{"compound": "K3CaHP2O8", "space_group": "C2/m", "method": "DFT-r2SCAN", "computed largest spacing between adjacent energy levels near the Fermi level [eV]": 5.849, "computed electronic gap between occupied and empty levels [eV]": 5.849}
{"compound": "SSb", "space_group": "P-3m1, trigonal", "system": "point defect As(Sb) (site 2 of 3), 1 of 24 replaced", "method": "HSE12", "computed electronic gap between occupied and empty levels [eV]": 0.000}
{"compound": "Cr3Si-type NiV3", "system": "point defect Al(Ni), 1 of 8 replaced", "method": "DFT-r2SCAN", "substitution energy [eV]": -0.09}
{"compound": "CaTcF6", "space_group": "Fm-3m", "system": "neutral Tc vacancy, 32-atom cell", "method": "mBEEF", "remark": "doubtful: the average over energy may be far from the value at the Fermi level itself, and can even change the other way", "near-Fermi-level density of states (DOS, window half-width ≈ 0.4 eV) [states/eV per atom]": 1.299}
{"compound": "In4Pd(101) slab", "space_group": "P4/nbm, tetragonal", "system": "film thickness 6.4 Å", "method": "rMS-RPBEl", "work function Φ [eV]": 3.97}
{"compound": "AgMg2Y", "space_group": "F-43m, cubic", "system": "neutral point defect C(i), supercell of 32 atoms", "method": "r2SCAN+SOC", "near-Fermi-level density of states (DOS, window half-width ≈ 0.4 eV) [states/eV per atom]": 0.477}
{"compound": "SbSeCl", "space_group": "R-3m", "method": "TASK", "orientationally averaged effective hole mass (harmonic average) [m_0]": 1.468}
{"compound": "AlAu2Ca2(100) slab", "space_group": "C2/c, monoclinic", "system": "film thickness 4.9 Å", "method": "DFT-r2SCAN", "surface energy [J m⁻²]": 0.73}
{"compound": "CoFe7", "space_group": "I4/mmm, tetragonal", "method": "DFT-r2SCAN", "near-Fermi-level density of states (DOS, window half-width ≈ 0.4 eV) [states/eV per atom]": 0.610, "spin polarization ratio near the Fermi energy [%]": -38.81, "largest atomic spin magnetic moment [μB]": 2.652}
{"compound": "FeTi4(110) slab", "space_group": "I4/m, tetragonal", "system": "film thickness 15.0 Å", "method": "DFT-PBEsol", "near-Fermi-level density of states (DOS, window half-width ≈ 0.2 eV) [states/eV per atom]": 1.213}
{"compound": "CaPt2Ga2", "space_group": "P4/nmm", "system": "(100) surface, 6.1 Å film", "method": "DFT-HSE06", "remark": "doubtful: it includes the strain energy of another functional's geometry", "surface energy [J m⁻²]": 1.08}
{"compound": "B3 beryllium telluride", "system": "point defect Ir(Be), 1 of 27 replaced", "method": "AM05", "remark": "doubtful: the moment doesn't fit the electron count, so bands are partly filled on this k-mesh", "total spin magnetic moment of the cell [μB]": 1.248, "largest atomic spin magnetic moment [μB]": 0.567}